Computed values

With r2SCAN, we obtain for the Ca-La-Mg compound CaLa$_2$Mg$_2$ in Cmcm a mean Bader charge on calcium atoms of 1.20 e, a mean Bader charge on lanthanum atoms of 0.20 e and a mean Bader charge on magnesium atoms of -0.80 e.
With r2SCAN+U, we obtain for MgCoMn$_3$O$_8$ (magnesium cobalt manganese oxide) in C2/m a mean Bader charge on magnesium atoms of 1.77 e, a mean Bader charge on cobalt atoms of 1.52 e and a mean Bader charge on oxygen atoms of -1.14 e.
Calculations on Mg3Al14O24 in Cm with r2SCAN yield a mean Bader charge on magnesium atoms of 1.75 e, a mean Bader charge on aluminum atoms of 2.58 e and a mean Bader charge on oxygen atoms of -1.73 e.
Calculations on VCr$_3$Ga$_2$C$_2$ (vanadium chromium gallium carbide) in P3m1 with r2SCAN yield a mean Bader charge on vanadium atoms of 1.21 e, a mean Bader charge on chromium atoms of 0.96 e, a mean Bader charge on gallium atoms of -0.45 e and a mean Bader charge on carbon atoms of -1.60 e.